At the DFT (r2SCAN) level, RhPt6Cu2 (space group P4_2/mnm) shows a Bader partial charge averaged over Rh sites of 0.18 e, a Bader partial charge averaged over Pt sites of -0.18 e and a Bader partial charge averaged over Cu sites of 0.45 e.
At the r2SCAN+rVV10 level, Pt2SbTe2 (space group P6_3/mmc) shows a Bader partial charge averaged over Pt sites of -0.60 e, a Bader partial charge averaged over Sb sites of 0.76 e and a Bader partial charge averaged over Te sites of 0.23 e.